| compound | symmetry | system | method | remark | result |
|---|---|---|---|---|---|
| Rh3Te2 | Cmcm, no. 63 | (100) slab, outermost layer Rh3Te2, subsurface Rh3Te2 | DFT (r2SCAN) | - | work function φ 4.73 eV |
| RhMg0.767Ga0.233 | Pm-3m, no. 221 | random solid solution | DFT (r2SCAN) | - | heat of mixing -66.9 meV/atom; Ω (regular solution model) -0.748 eV per shared site; calculated density 7.96 g cm⁻³; departure of the cell volume from Vegard's law (positive if larger) -0.7 % |
| B20 CrSi | - | Ca at infinite dilution | DFT (r2SCAN) | it replaces Cr; with a chemical potential of -0.15 eV for the replaced atom | solution enthalpy referenced to the pure solute element 2.23 eV |
| Ti6In2O | C2/m, no. 12 | (100) slab, outermost layer TiIn, subsurface 2 Ti | DFT (r2SCAN) | - | work function φ 4.31 eV |
| Dy2O2(SO4) | C2/c, no. 15 | (310) slab, outermost layer O, subsurface 4 O, from the bulk band edges | hybrid DFT (HSE06) | 4f levels left out | ionization energy 8.11 eV |
| B6P | R-3m | O on P's site | r2SCAN with HSE06 band edges | - | ZPL energy for hole capture by the -1 charge state 2.24 eV; Franck–Condon shift for hole capture at charge -1 0.27 eV; average phonon energy for hole capture in charge state -1 64 meV; lower limit of the Huang-Rhys parameter for hole capture at q = -1 4.2; classical activation energy for non-radiative capture of a hole by the defect with charge -1 3.65 eV; luminescence band maximum for radiative capture of a hole by the defect with charge -1 1.97 eV |
| Nb2SiTe4 | P21/c, no. 14 | (001) slab, outermost layer 2 Te, subsurface Nb2Si | r2SCAN+rVV10 | - | surface energy per unit area 0.18 J m⁻² |
| Mg3TeSe2 | Cc, no. 9 | - | r2SCAN+rVV10 | - | distance to the convex hull 27 meV/atom; cohesion energy 3.52 eV per atom; calculated density 3.51 g cm⁻³; E_form (SOC) -1.294 eV per atom |